As3Be4Na (P4/mmm)
functional: BEEF-vdW
remark: doubtful: the cell is unstable against strain in DFT
elastic constant C11: 147.2 GPa
elastic constant C12: 1.83 GPa
elastic constant C13: 16.60 GPa
elastic constant C33: 76.95 GPa
elastic constant C44: -8.40 GPa

PdAuSn (R3m)
functional: PET-OMat-S (machine-learned potential)
elastic constant C11: 85.19 GPa
elastic constant C12: 78.65 GPa
elastic constant C13: 84.88 GPa
elastic constant C33: 131.4 GPa
elastic constant C44: 43.17 GPa

MoPd3Si2 (P4/mmm)
functional: SevenNet-l3i5 (machine-learned potential)
elastic constant C11: 194.4 GPa
elastic constant C12: 147.8 GPa
elastic constant C13: 163.2 GPa
elastic constant C33: 187.2 GPa
elastic constant C44: -35.75 GPa

MoO6SrTe (P312), fixed SrMnTeO6 cell
functional: SevenNet-0 (machine-learned potential)
elastic constant C11: 168.2 GPa
elastic constant C12: 141.9 GPa
elastic constant C13: 82.14 GPa
elastic constant C33: 117.0 GPa
elastic constant C44: 29.23 GPa

Cr3Pd (Pm-3n)
functional: SevenNet-0 (machine-learned potential)
elastic constant C11: 351.9 GPa
elastic constant C12: 166.9 GPa
elastic constant C44: -15.68 GPa

Ba2O2Se2Zr (I4/mmm), fixed Sr2ZrO2Se2 cell
functional: SevenNet-0 (machine-learned potential)
elastic constant C11: 223.7 GPa
elastic constant C12: 124.1 GPa
elastic constant C13: 53.08 GPa
elastic constant C33: 171.7 GPa
elastic constant C44: -3.63 GPa

NbNi2Fe (P4/mmm)
functional: r²SCAN
remark: doubtful: the cell is unstable against strain in DFT
elastic constant C11: 181.8 GPa
elastic constant C12: 248.2 GPa
elastic constant C13: 147.2 GPa
elastic constant C33: 285.9 GPa
elastic constant C44: 49.74 GPa

fcc niobium metal
functional: r²SCAN
remark: doubtful: the cell is unstable against strain in DFT
elastic constant C11: -15.76 GPa
elastic constant C12: 261.4 GPa
elastic constant C44: -41.49 GPa

SnNBr (R-3m)
functional: MACE-MPA-0+D3(BJ) (machine-learned potential)
remark: doubtful: the cell is unstable against strain in DFT
elastic constant C11: 92.32 GPa
elastic constant C12: 82.92 GPa
elastic constant C13: 6.42 GPa
elastic constant C33: 32.83 GPa
elastic constant C44: 11.83 GPa

Na2PbSe4Si (I-42m)
functional: GGA-PBEsol
remark: doubtful: the cell is unstable against strain in DFT
elastic constant C11: 39.74 GPa
elastic constant C12: 31.74 GPa
elastic constant C13: 22.98 GPa
elastic constant C33: 31.71 GPa
elastic constant C44: 5.81 GPa

Pd2Al3 (P63/mmc)
functional: PET-OMAD-S (machine-learned potential)
remark: doubtful: the cell is unstable against strain in DFT
elastic constant C11: 100.3 GPa
elastic constant C12: 128.4 GPa
elastic constant C13: 100.6 GPa
elastic constant C33: 182.5 GPa
elastic constant C44: 60.87 GPa

Y2CoAuO6 (R-3)
functional: PET-OMat-S (machine-learned potential)
elastic constant C11: 172.7 GPa
elastic constant C12: 176.5 GPa
elastic constant C13: 49.96 GPa
elastic constant C33: 123.8 GPa
elastic constant C44: 1.48 GPa

CoIrRuTi (F-43m)
functional: r²SCAN
remark: doubtful: the cell is unstable against strain in DFT
elastic constant C11: 209.4 GPa
elastic constant C12: 221.2 GPa
elastic constant C44: 102.2 GPa

HfSeI2 (R3m)
functional: vdW-DF2
remark: doubtful: the cell is unstable against strain in DFT
elastic constant C11: 19.99 GPa
elastic constant C12: 38.99 GPa
elastic constant C13: 8.50 GPa
elastic constant C33: 15.21 GPa
elastic constant C44: 8.19 GPa

AgC2LiN2 (R-3m)
functional: PET-MAD-S 1.6 (machine-learned potential)
elastic constant C11: 37.29 GPa
elastic constant C12: 16.50 GPa
elastic constant C13: 15.17 GPa
elastic constant C33: 191.7 GPa
elastic constant C44: 0.10 GPa

Ba2LaO6Ta (R-3)
functional: r²SCAN
remark: doubtful: the cell is unstable against strain in DFT
elastic constant C11: 162.7 GPa
elastic constant C12: 159.6 GPa
elastic constant C13: 92.72 GPa
elastic constant C33: 180.4 GPa
elastic constant C44: -7.86 GPa

CdLi2Sn (Fm-3m)
functional: SevenNet-0 (machine-learned potential)
elastic constant C11: 29.56 GPa
elastic constant C12: 34.64 GPa
elastic constant C44: 19.97 GPa

CaLa2O4 (Fd-3m), fixed CaLu2O4 cell
functional: r²SCAN
elastic constant C11: 191.2 GPa
elastic constant C12: 230.1 GPa
elastic constant C44: 14.12 GPa

BLaPd3 (Pm-3m)
functional: HSE
remark: doubtful: the cell is unstable against strain in DFT
elastic constant C11: 160.4 GPa
elastic constant C12: 120.5 GPa
elastic constant C44: -52.61 GPa

O2PbV (R-3m)
functional: MACE-MPA-0 (machine-learned potential)
elastic constant C11: 193.2 GPa
elastic constant C12: 152.8 GPa
elastic constant C13: 8.04 GPa
elastic constant C33: 149.8 GPa
elastic constant C44: -8.42 GPa

Cl6In2LaTl (R3)
functional: MACE-MPA-0 (machine-learned potential)
elastic constant C11: 15.35 GPa
elastic constant C12: 16.41 GPa
elastic constant C13: 9.07 GPa
elastic constant C33: 13.13 GPa
elastic constant C44: 2.53 GPa

AgBi4Ni (P4/mmm)
functional: SevenNet-l3i5 (machine-learned potential)
elastic constant C11: 63.08 GPa
elastic constant C12: 55.05 GPa
elastic constant C13: 40.01 GPa
elastic constant C33: 57.92 GPa
elastic constant C44: -1.71 GPa

SeSi2Sn4Te (P-6m2)
functional: PET-MAD-S 1.6 (machine-learned potential)
elastic constant C11: 69.16 GPa
elastic constant C12: 55.22 GPa
elastic constant C13: 38.56 GPa
elastic constant C33: 104.5 GPa
elastic constant C44: -8.42 GPa

Br6KRh (R-3)
functional: GGA-PBEsol
elastic constant C11: 19.24 GPa
elastic constant C12: 26.10 GPa
elastic constant C13: 17.99 GPa
elastic constant C33: 36.33 GPa
elastic constant C44: 11.91 GPa

AgAu2In2Pd (P3m1)
functional: MACE-MPA-0 (machine-learned potential)
elastic constant C11: 134.1 GPa
elastic constant C12: 95.56 GPa
elastic constant C13: 71.74 GPa
elastic constant C33: 135.3 GPa
elastic constant C44: 9.43 GPa

NbW2Al5 (P4/mmm)
functional: PET-MAD-S 1.6 (machine-learned potential)
remark: doubtful: the cell is unstable against strain in DFT
elastic constant C11: 137.1 GPa
elastic constant C12: 205.9 GPa
elastic constant C13: 100.9 GPa
elastic constant C33: 242.3 GPa
elastic constant C44: 75.77 GPa

Se3Sn2Zn (I4/mmm)
functional: PET-OMat-S (machine-learned potential)
elastic constant C11: 61.47 GPa
elastic constant C12: 31.38 GPa
elastic constant C13: 6.94 GPa
elastic constant C33: 55.05 GPa
elastic constant C44: -4.79 GPa

Ba2CaN2 (I4/mmm)
functional: PET-OMAD-S (machine-learned potential)
elastic constant C11: 62.86 GPa
elastic constant C12: 20.19 GPa
elastic constant C13: 41.31 GPa
elastic constant C33: 85.82 GPa
elastic constant C44: -9.88 GPa

ZrCu4Ga (F-43m)
functional: PET-OMat-S (machine-learned potential)
elastic constant C11: 124.8 GPa
elastic constant C12: 127.5 GPa
elastic constant C44: 47.86 GPa

ordered Sr0.25Ca0.75Ag (P3m1), fixed SrCa3Cu4 cell
functional: PET-OMat-S (machine-learned potential)
elastic constant C11: 49.01 GPa
elastic constant C12: 44.92 GPa
elastic constant C13: 46.79 GPa
elastic constant C33: 38.85 GPa
elastic constant C44: 16.83 GPa

AsBiHgSe (R3m)
functional: PET-OMAD-S (machine-learned potential)
elastic constant C11: 47.57 GPa
elastic constant C12: 30.03 GPa
elastic constant C13: 25.33 GPa
elastic constant C33: 59.16 GPa
elastic constant C44: -13.02 GPa

BNaSe2 (I-42d), fixed AgBSe2 cell
functional: PET-OMat-S (machine-learned potential)
elastic constant C11: 110.5 GPa
elastic constant C12: 66.52 GPa
elastic constant C13: 53.92 GPa
elastic constant C33: 64.05 GPa
elastic constant C44: 4.59 GPa